| formula | space group | system | theory | remark | result |
|---|---|---|---|---|---|
| rhombohedral Be1 Cd2 Te8 Zn5 | R3m | - | DFT-HSE06 | - | average volume per atom 29.7 A^3/atom |
| LaSe2 | Immm | - | BLYP | - | average volume per atom 32.1 A^3/atom |
| rhombohedral Al5 As2 Sb3 | R-3m | under biaxial strain of -3% in the (11-20) plane | LAK | doubtful | elastic strain energy 14.05 meV/atom |
| Hf4RhIn | P4/mmm | - | DFT-r2SCAN | without LO-TO splitting | highest Γ-point phonon frequency 171 1/cm |
| orthorhombic C1 Mo1 | Cmcm | - | DFT-PBEsol | - | average volume per atom 10.8 A^3/atom |
| monoclinic Ca1 Mg1 Sr1 Te3 | C2/c | - | GW (G₀W₀@r2SCAN) | - | computed E<sub>g</sub>^dir 3.132 eV |
| rhombohedral Ge4 Ni1 Pd2 | R-3m | - | MACE-MPA-0 (machine-learned potential) | - | average volume per atom 16.7 A^3/atom |
| tetragonal H1 K1 Se1 | I4mm | - | r2SCAN+rVV10 | - | computed VBM–CBM gap 2.75 eV |